First-principles data

At the DFT (PBEsol) level, the (100) surface plane of monoclinic RbSnCl3 (rubidium trichlorostannate) [#11] (16.5 Å thick film) shows an ionization energy of 5.86 eV.
According to r²SCAN+D3(BJ)+SOC, the (100) surface of Ba2CdB2O6 [C2/m] (12.7 Å film) has an ionization energy of 4.26 eV.
At the DFT (PBEsol) level, the monoclinic InTeS(001) surface [#14] (13.2 Å thick film) shows an ionization energy of 5.30 eV.
According to HISS, F_Cl in a sheet of ZrSe2Cl2 (dopant: F, 8.33%) has an ionization energy of 6.73 eV.